Computed values

face-centered cubic In(311), t_film = 9.7 Å by PBE -> workfunction 3.90 eV [lab value: In (tetragonal, In type, I4/mmm): work function 4.08 eV]
manganese iron palladium silicide MnFePdSi, film with its surfaces parallel to the (110) planes, ca. 8 Å thick, outermost iron exchanged for chromium by PBEsol -> workfunction 4.60 eV
anti-CdI2-type Ti2O(10-10) (P-3m1, #164), t_film = 5.2 Å by LDA -> workfunction 3.39 eV
TiP (P63/mmc), (11-20) surface, 6.9 Å film by LDA -> workfunction 4.61 eV
tungsten titanium silicide WTiSi2 (P-6m2, #187), (010) surface, t_film = 5.9 Å by r2SCAN -> workfunction 3.79 eV
intermetallic Y4AgHg2In(11-20) (R-3m, #166), t_film = 10.3 Å by PBEsol -> workfunction 3.60 eV
intermetallic Pt2Ni3Cu, film with its surfaces parallel to the (001) planes, ~12 Å thick ({101} of the parent tetragonal lattice), outermost Ni replaced by Co by LDA -> workfunction 5.64 eV
LaNiBP(100) (P4/nmm, #129), t_film = 12.1 Å by optB86b-vdW -> workfunction 3.55 eV
tantalum molybdenum selenide TaMoSe4, neutral v_Mo in a sheet, 36-atom simulation cell by PBE -> workfunction 5.38 eV
titanium silicide TiSi (Cmmm, #65), (100) surface, t_film = 5.4 Å by PBE -> workfunction 3.88 eV
tungsten manganese boride WMn2B4 (Immm, #71), (010) surface, t_film = 4.6 Å by r2SCAN -> workfunction 5.02 eV
barium nickel phosphide BaNi2P2 (I4/mmm, #139), (100) surface, t_film = 4.0 Å by vdW-DF-C09 -> workfunction 4.43 eV